TASK run on O interstitial near the Si(001) interface with Si2N2O, 3.8 Å into the Si from interface 2, bonded to 2 Si at charge 0 (remark: one site in one model; shallow levels aren't counted) finished: stable charge across the gap of Si = 0.00 e
r²SCAN run on amorphous In-Zn mixed oxide with a molar In-to-Zn ratio of 1:2, O atom (bonded to 1 In and 3 Zn; 3.35 Å from the defect) at an O vacancy (charge 0; the missing O was bonded to 2 In and 2 Zn; nearest metals In at 1.8 Å, Zn at 1.8 Å, Zn at 2.5 Å, In at 2.7 Å and Zn at 3.1 Å) (remark: such values missed their lab check; a learned potential made the glass; the sign means little, as η is near 1) finished: quadrupole coupling C_Q of ¹⁷O = -1.99 MHz, field-gradient asymmetry η = 0.96
detailed balance with unit sticking on optB88-vdW//rev-vdW-DF2 run on Al/Ru-terminated RuAl(110) with adsorbed CH3CH(CH3)CH(CH3)CH3 (remark: the same calculation in rev-vdW-DF2 missed its lab check on binding energies) finished: log10 of the desorption rate constant in s⁻¹ (200 °C) = 7.5, log10 of the desorption rate constant in s⁻¹ (300 °C) = 9.0, log10 of the desorption rate constant in s⁻¹ (400 °C) = 10.1
binary-encounter-Bethe (BEB) theory on G0W0 levels//ωB97X-D3(BJ) run on gaseous Hf(SiMe3)Cl3, name: trichloro(trimethylsilyl)hafnium (remark: not checked against measurements) finished: peak total electron-impact ionization cross section = 27.8 Å², electron energy at the peak of the ionization cross section = 67 eV
HSE06 run on defect complex of an oxygen vacancy and an added nitrogen atom near the a-SiO2/a-InGaZnO4 heterointerface, at a depth of 2.2 Å in amorphous InGaZnO4 from interface 2 (remark: one site in one model) finished: net spin moment (charge state -1) = 0.00 μB, length of the N atom's shortest bond, to Ga (charge state -1) = 1.860 Å, intrinsic atomic orbital (IAO) charge of the N atom (charge state -1) = -1.33 e
HSE06 on r2SCAN geometries run on amorphous In-Ga-Zn oxide (In:Ga:Zn = 4:1:1), Zn atom (bonded to 4 O; 3.17 Å from the defect) at interstitial H (charge -1; as H on metal; nearest metals Zn at 1.8 Å, In at 1.8 Å, Zn at 3.2 Å, Ga at 3.4 Å and Ga at 3.7 Å) (remark: such values missed their lab check; a learned potential made the glass; usually not the lowest form at this charge; includes a lasting rearrangement of the glass) finished: quadrupole coupling C_Q of ⁶⁷Zn = -30.0 MHz
rev-vdW-DF2 with HSE06 band edges run on rhombohedral YOF, Au replacing Y (Au_Y), using elemental reference phases for the atomic chemical potentials (remark: not checked against measurements) finished: formation energy with Fermi level in mid gap = 10.38 eV, most stable charge with Fermi level in mid gap = -2 e
B3LYP-D4/C-PCM with no outer waters run on Au(NO3)(OH)⁻ (aq), linear, singlet, ligand bound by 1 O; ligand, in any protonation state: nitrate finished: highest harmonic wavenumber = 3781 cm-1
TASK on r2SCAN+rVV10 geometries run on hexagonal 2H-MoS2 (P63/mmc) with S sites 1% occupied by I (3.7×10²⁰ dopants/cm³), layered bulk crystal, periodic neutral dopants, pristine r2SCAN+rVV10 cell, no SOC (remark: not checked against measurements; its carriers are neither clearly free nor bound) finished: computed mean energy of the majority-spin impurity band in the gap (above the valence band edge) = 1.06 eV, computed bottom of the majority-spin impurity band in the gap (above the valence band edge) = 0.99 eV, computed top of the majority-spin impurity band in the gap (above the valence band edge) = 1.11 eV, filling of the majority-spin impurity band in the gap = 49 %, share on I of the majority-spin impurity band in the gap = 9 %, share on I's neighbors of the majority-spin impurity band in the gap = 51 %
r2SCAN ΔSCF on r2SCAN+rVV10 geometries run on bare GaN(10-10), surface Ga atom (bonded to 3 N, and to Cl of the adsorbate; level with the adsorbate-free surface's top heavy atom; one of 2 alike) beside intact adsorbed AlCl3, coverage 1.01 per nm² (remark: its lab check passed, but had no case like this; at best metastable, as a reacted form is lower) finished: core-level Ga 2p3/2 binding-energy shift (relative to the substrate's own line) = 0.31 eV, initial-state part of the Ga 2p3/2 shift (relative to the substrate's own line) = 0.17 eV, final-state (screening) part of the Ga 2p3/2 shift (relative to the substrate's own line) = 0.14 eV
HSE06 run on C on Ga's site with added H near the interface of Si3N4 on the polar faces of GaN, Ga-face GaN(0001)/Si3N4, interface no. 1, 0.5 Å on the GaN side (remark: one site in one model; one charge is only metastable; includes a wider rearrangement of the stack; this method missed its lab check) finished: transition level above valence band of GaN (0/-1) = 3.50 eV, transition level above valence band of GaN (-1/-2) = 3.51 eV
rev-vdW-DF2 run on reaction NiCl2* + H* → NiCl* + HCl* on Ni/Si-terminated NiSi(111) precovered with 2.6 H per nm², 1.16 nm² surface supercell (remark: this method missed its lab check on clean surfaces' barriers; the layer rearranges into a higher form than its reference, and a lower one may exist; the barrier may be too low, as DFT didn't follow the whole path) finished: reverse activation barrier from the separately adsorbed products = 0.20 eV